Computed values

amorphous SiO2 with 4.1 OH per nm², band of the Mo-Cl stretch of Cl bonded to Mo (mixed with the skeletal bend at Mo bonded to three Cl and two O; one mode per cell) at the reacting site after the step O-H* + O-MoCl4* → (O)2MoCl3* + HCl (earlier: MoCl5 binds at O-H and loses Cl as HCl), 1.5 nm² cell by DFT-PBEsol (remark: one small patch, and a learned potential made the glass; the product may have lower forms) => mean length of the bonds involved in the stretch 2.282 Å
otherwise H-covered Si(001)-2×1, with its top layer of Ge, band of the antisymmetric B-H stretch of BH2 bonded to two Ge (one mode per cell) at the reacting site after the step B2H6(g) → BH3* + BH3(g) (at the two atoms of one dimer (bare Ge and bare Ge)), 2.4 nm² supercell by r²SCAN+rVV10 (remark: the product may have lower forms) => mean length of the bonds involved in the stretch 1.196 Å, bond-projected interatomic force constant in Cartesian coordinates 21.6 eV/Å²
hydroxylated alpha-Al2O3 (0001) carrying 15.3 × 10¹⁴ bridging OH/cm², band of the symmetric Mo-F stretch of F bonded to Mo (mixed with the bend of OH bonded to two Al; one mode per cell) at the reacting site after the step O-MoF5* + H2O → O-MoF4(OH)* + HF (earlier: MoF6 binds at O-H and loses F as HF), 1.4 nm² supercell by r²SCAN+rVV10 (remark: the product may have lower forms) => mean length of the bonds involved in the stretch 1.893 Å, bond-projected interatomic force constant in Cartesian coordinates 17.5 eV/Å²
NH2/NH-terminated β-Si3N4(0001) (6.0 NH2 nm⁻², 6.0 NH nm⁻²), band of the antisymmetric N-H stretch of weakly hydrogen-bonded NH2 bonded to Hf and Si (one mode per cell) at the reacting site after the step N-H* + Hf(OMe)4 → N-Hf(OMe)3* + MeOH, 1.5 nm² supercell by r²SCAN+rVV10 (remark: the product may have lower forms) => mean length of the bonds involved in the stretch 1.011 Å, bond-projected interatomic force constant in Cartesian coordinates 41.8 eV/Å², hydrogen-bonded H···N separation 2.30 Å